Calculated properties

| Formula | System | Functional | Remark | Result |
|---|---|---|---|---|
| the reaction cyclo[C(CH3)(NCH3)N(CH3)Si]* → SiC(CH3)(NCH3)2* on Ru(10-11) | - | harmonic transition-state theory on r2SCAN+rVV10//rev-vdW-DF2 | the same calculation in rev-vdW-DF2 missed its lab check on barriers; a pose with a barely broken bond is lower; only an estimate, as no saddle converged; further bonds break past the saddle | log10 of the forward rate coefficient in s⁻¹ at 200 °C -11.0; log10 of the forward rate coefficient in s⁻¹ at 300 °C -6.7; log10 of the forward rate coefficient in s⁻¹ at 400 °C -3.6 |
| the reaction Al(CH2CHCH2)(C2H5)* → Al(CH2CHCH2)* + C2H5* on Al/Ir-terminated IrAl(110) | - | harmonic transition-state theory on rev-vdW-DF2 | this method missed its lab check on barriers | log10 of the forward rate coefficient in s⁻¹ at 200 °C 2.8; log10 of the forward rate coefficient in s⁻¹ at 300 °C 4.5; log10 of the forward rate coefficient in s⁻¹ at 400 °C 5.6; log10(k_rev/s⁻¹) at 300 °C, per site at unit coverages 7.9 |
| the reaction IrO(CH2CHCH2)* → IrO* + CH2CHCH2* on Ir(111) | - | harmonic transition-state theory on RPBE//rev-vdW-DF2 | - | log10 of the forward rate coefficient in s⁻¹ at 200 °C 8.1; log10 of the forward rate coefficient in s⁻¹ at 300 °C 8.9; log10 of the forward rate coefficient in s⁻¹ at 400 °C 9.5; log10(k_rev/s⁻¹) at 300 °C, per site at unit coverages 3.3 |
| MoCl4* + Si* → MoCl3* + SiCl* on Mo(110) predosed to 10.7 Si per nm² | supercell area of 1.12 nm² | harmonic transition-state theory on rev-vdW-DF2 | this method missed its lab check on clean surfaces' barriers; an adsorbed state may be short-lived; the saddle has no imaginary mode on a rigid slab; the surface itself rearranges; a lower minimum lies just before the saddle; may be too fast, as any rise to the separated fragments isn't counted | log10 of the forward rate constant in s⁻¹ at 200 °C, per site at unit coverages 9.5; log10 of the forward rate constant in s⁻¹ at 300 °C, per site at unit coverages 9.8; log10 of the forward rate constant in s⁻¹ at 400 °C, per site at unit coverages 10.0 |
| the reaction Ta(NH)I2* + H* → Ta(NH)I* + HI* on N-terminated ε-TaN(10-11) | - | harmonic transition-state theory on rev-vdW-DF2 | this method missed its lab check on barriers; no saddle, and the path may rise further | log10 of the forward rate constant in s⁻¹ at 200 °C, per site at unit coverages -16.2; log10 of the forward rate constant in s⁻¹ at 300 °C, per site at unit coverages -11.2; log10 of the forward rate constant in s⁻¹ at 400 °C, per site at unit coverages -7.7; log10(k_rev/s⁻¹) at 300 °C, per site at unit coverages 9.3 |
| reaction TiCp2* + H* → Ti(Cp)* + CpH* on Al-terminated Al3Ti(110) | - | harmonic transition-state theory on r2SCAN+rVV10//rev-vdW-DF2 | the same calculation in rev-vdW-DF2 missed its lab check on barriers; a bond is so stretched that an adsorbate may be little more than its pieces; a lower path, on which other bonds change too, may exist; the barrier may be far too high, as the path may not begin at the reactant's lowest pose; the path may not begin at the reactant's pose; DFT didn't follow the whole path | log10 of the forward rate constant in s⁻¹ at 200 °C, per site at unit coverages 4.6; log10 of the forward rate constant in s⁻¹ at 300 °C, per site at unit coverages 6.0; log10 of the forward rate constant in s⁻¹ at 400 °C, per site at unit coverages 6.9 |
| the reaction Me-amd* + H2O* → HMe-amd* + OH* on Rh(111) | HMe-amd: N,N'-dimethylacetamidine, Me-amd: N,N'-dimethylacetamidinate | harmonic transition-state theory on r2SCAN+rVV10//rev-vdW-DF2 | the same calculation in rev-vdW-DF2 missed its lab check on barriers; the slab's lower magnetic state isn't used | log10 of the forward rate constant in s⁻¹ at 200 °C, per site at unit coverages 9.1; log10 of the forward rate constant in s⁻¹ at 300 °C, per site at unit coverages 9.2; log10 of the forward rate constant in s⁻¹ at 400 °C, per site at unit coverages 9.2; log10(k_rev/s⁻¹) at 300 °C, per site at unit coverages 11.4 |
| reaction AlH2(iPr-amd)* → AlH2* + iPr-amd* on Al/Ni-terminated NiAl(110) | iPr-amd: N,N'-diisopropylacetamidinate | harmonic transition-state theory on optB88-vdW//rev-vdW-DF2 | the same calculation in rev-vdW-DF2 missed its lab check on barriers; a much lower path may exist; further bonds break past the saddle | log10 of the forward rate coefficient in s⁻¹ at 200 °C -16.9; log10 of the forward rate coefficient in s⁻¹ at 300 °C -11.8; log10 of the forward rate coefficient in s⁻¹ at 400 °C -8.1; log10(k_rev/s⁻¹) at 300 °C, per site at unit coverages -4.1; log10 of the probability of reaction per surface impingement from the gas at 300 °C -10.9 |